DFT results

Crystal & Space group & Case & Method & Remark & Result \\
\hline
germanium (Ge) & - & Y$_\text{Ge}$ defect, charge +1, Y relaxed off the site, no free-carrier scattering, 1e20 defects/cm³ & HSE06 (partly with r²SCAN force constants) + T-matrix and Boltzmann transport & the same calculation in r2SCAN missed its lab check on dopants that give free carriers; from a small supercell, whose images affect the defect strongly; rough, as an atom is too loosely held to be harmonic & phononic thermal conductivity k$_{ph}$ at 200 K 30.3 W/(m·K); phononic thermal conductivity k$_{ph}$ at 400 K 19.5 W/(m·K); phononic thermal conductivity k$_{ph}$ at 600 K 14.9 W/(m·K) \\
gaseous IrF4 & - & - & ωB97M-V//PBE0-D3(BJ) & - & relative energy of the broken-symmetry doublet (quartet = 0) 61.8 kJ mol⁻¹ \\
exchange reaction RhCl(CO)$_2$(g) + Zn(C$_2$H$_5$)$_2$(g) → Rh(C$_2$H$_5$)(CO)$_2$(g) + Zn(C$_2$H$_5$)Cl(g) & - & - & PW6B95-D3(BJ)//ωB97X-D3(BJ) & not checked against measurements & molar reaction enthalpy Δ$_r$H at T = 298 K -91.8 kJ mol⁻¹ \\
removal of OH from gaseous CoO(OH)$_2$ to leave CoO(OH) & - & - & PBE0-D3(BJ)//ωB97X-D3(BJ) & not checked against measurements; the double hybrid and the other functionals disagree & 0 K bond dissociation energy 2.14 eV \\
zinc-blende GeSi & F-43m & Pt on Ge's site, ordered model, neutral, 1e20 defects/cm³ & PBEsol (partly with r²SCAN force constants) + T-matrix and Boltzmann transport & the same calculation in r2SCAN missed its lab check; rough, as its electronic state depends on the k-points; the real, disordered material conducts heat much less well; rough, as an atom is too loosely held to be harmonic; the force constants are rough & average inverse relaxation time for phonon-defect scattering at 0.5 THz 35 ns⁻¹; average inverse relaxation time for phonon-defect scattering at 1 THz 57 ns⁻¹; average inverse relaxation time for phonon-defect scattering at 1.5 THz 33 ns⁻¹; average inverse relaxation time for phonon-defect scattering at 2 THz 110 ns⁻¹; average inverse relaxation time for phonon-defect scattering at 3 THz 90 ns⁻¹; average inverse relaxation time for phonon-defect scattering at 4 THz 69 ns⁻¹ \\
amorphous In-Ga-Zn oxide (In:Ga:Zn = 10:1:1) & - & O atom (bonded to 2 In and 1 Ga; 3.69 Å from the defect) at interstitial H (charge +1; as a hydroxyl; nearest metals Zn at 2.4 Å, In at 2.6 Å, Ga at 2.6 Å, In at 2.7 Å and In at 2.8 Å) & r²SCAN & not checked against measurements; a learned potential made the glass; without the cell's charged background, about 0.2 eV higher per unit of positive charge; with the core hole its sign may differ & initial-state O 1s core-level shift (CLS) from the mean O binding energy in the defect-free film 0.07 eV; initial-state contribution to the O 1s binding energy shift, referenced to the same atom with no defect present 0.43 eV \\
OH-terminated amorphous SiO$_2$ (4.1 OH nm⁻²) & - & band of the O-H stretch of weakly hydrogen-bonded OH bonded to Si (one mode per cell) at the reacting site after the step O-H* + Si2Cl6 → O-Si(SiCl3)Cl2* + HCl (SiCl3 = trichlorosilyl), 1.5 nm² cell & r²SCAN+rVV10 & not checked against measurements; one small patch, and a learned potential made the glass; the product may have lower forms & IR intensity per cell with the field normal to the surface 25 km/mol \\
stack of 4 WS$_2$ monolayers arranged as AbA CaC AcA CaC & - & sites lettered from the bottom, anions in capitals & HSE06 on r²SCAN+rVV10 geometries & not checked against measurements & mean on-site electrostatic potential of layer 2 with respect to that of layer 1 (layers labeled from the bottom) 54.3 mV; mean on-site electrostatic potential of layer 3 with respect to that of layer 2 (layers labeled from the bottom) -0.1 mV; mean on-site electrostatic potential of layer 4 with respect to that of layer 3 (layers labeled from the bottom) -6.1 mV \\